DFT results

| Formula | Symmetry | Theory | Result |
|---|---|---|---|
| Cr2As | P4/nmm | DFT-r2SCAN | mean Cr Bader volume 12.3 Å3; mean As Bader volume 22.0 Å3 |
| Fe<sub>5</sub>Co<sub>6</sub>Si | Immm | DFT-r2SCAN | mean Fe Bader volume 10.6 Å3; mean Co Bader volume 11.7 Å3; mean Si Bader volume 12.5 Å3 |
| RhTaO4 | I41md | DFT-r2SCAN | mean Rh Bader volume 11.7 Å3; mean Ta Bader volume 9.0 Å3; mean O Bader volume 11.6 Å3 |
| SmMn<sub>2</sub>Si<sub>2</sub> | I4/mmm | DFT-r2SCAN | mean Sm Bader volume 18.2 Å3; mean Mn Bader volume 13.8 Å3; mean Si Bader volume 20.4 Å3 |